First-principles data

Calculations on Y3PtPd2Sn3(10-10) [No. 189] (slab thickness = 12.9 Å) with HSEsol yield an electron work function of 3.17 eV.
Calculations on Ta6Ru5Rh(100) [No. 12] (slab thickness = 12.5 Å) with DFT (PBEsol) yield an electron work function of 4.58 eV.
With DFT-LDA, we obtain for an atomically thin sheet of NbCr2Se6 an electron work function of 5.45 eV.
Calculations on the (100) surface of SrCoSi [P4/nmm] (3.9 Å film) with DFT (PBEsol) yield an electron work function of 3.62 eV.
Calculations on Fe2NiB(100) [No. 62] (slab thickness = 7.9 Å) with DFT (PBEsol) yield an electron work function of 4.31 eV.
With DFT (PBEsol), we obtain for CaCuSn(10-10) [No. 189] (slab thickness = 12.7 Å) an electron work function of 3.06 eV.
Calculations on the (110) surface of Ta4MoCr [P4/mmm] (11.2 Å film) with vdW-DF3-opt1 yield an electron work function of 4.81 eV.
With BEEF-vdW, we obtain for Zr2Pd2Au(001) [No. 63] (slab thickness = 4.9 Å) an electron work function of 4.11 eV.
With r2SCAN meta-GGA, we obtain for a film with its surfaces parallel to the (110) planes of TaPt (approximately 9 Å in thickness, {11-22}-oriented in the parent hexagonal frame, copper in place of the outermost platinum) an electron work function of 4.35 eV.
Calculations on YTaAl(100) [No. 129] (slab thickness = 6.1 Å) with r²SCAN+SOC yield an electron work function of 3.43 eV.
With r2SCAN meta-GGA, we obtain for CaCu2O3(100) [No. 59] (slab thickness = 6.1 Å) an electron work function of 3.93 eV.
With HSE06 hybrid DFT, we obtain for a (10-10) film of Ti6NiAs2 (about 12 Å thick (on the ordered crystal's own axes), with Zr for the outermost Ti) (remark: doubtful) an electron work function of 3.47 eV.
Calculations on SrPt2CuGa(100) [No. 119] (slab thickness = 4.2 Å) with PBEsol+SOC yield an electron work function of 3.90 eV.
Calculations on Ba5Ga2Bi5(110) [No. 12] (slab thickness = 13.4 Å) with DFT (PBEsol) yield an electron work function of 3.03 eV.
With HSE06 hybrid DFT, we obtain for TiRh2Sn(100) [No. 139] (slab thickness = 6.1 Å) an electron work function of 4.22 eV.
With r²SCAN+rVV10, we obtain for V2FePt3(010) [No. 65] (slab thickness = 17.0 Å) (remark: not the ground state; doubtful: the cells may be in different spin or electronic states, so their differences needn't come from the stated change) an electron work function of 4.76 eV.